NaNiTiCl7 (space group C2/m, No. 12) was studied in GGA-PBE, where its E_form equals -1.31 eV per atom.
Rb4Ti3Si4O16 (space group R3m, No. 160) was studied in r²SCAN, where its E_form equals -2.93 eV per atom.